Computed values

formula; symmetry; system; method; remark; result
ordered In0.25Sc0.75N; Pmm2; +2% (001) biaxial strain; MACE-MPA-0+D3(BJ) (machine-learned potential); -; "strain energy 7.075 meV/atom; average in-plane stress (tensile positive) 4.073 GPa"
PbSiGe2; P3m1; -; DFT-PBE; -; enthalpy of formation 0.22 eV atom⁻¹
HfWS2Se2; -; sheet; HSEsol; -; theoretical band gap 0.00 eV
NbTaAsP; Imm2; +2.4% (001) biaxial strain; DFT-PBE; -; mean atomic volume 17.2 Å³ per atom
α-aluminum oxide; R-3c; 10 GPa; PET-MAD-S 1.6 (machine-learned potential); -; frequency of the lowest Γ-point optical mode (negative values denote imaginary frequencies) 326.2 cm-1
Hg3SSeTe; Imm2; -; PET-OMat-S (machine-learned potential); -; compression modulus 40 GPa
indium(I) iodide; Cmcm; ε_[010] = -0.8%, uniaxial; rev-vdW-DF2; doubtful; directionally averaged hole effective mass (harmonic mean) 0.268 m_e
Sc3Zn2CdGa3O12; Cm; -2% uniaxial strain along [010]; DFT-PBEsol; -; "strain energy 2.545 meV/atom; uniaxial stress σ (positive in tension) -3.394 GPa"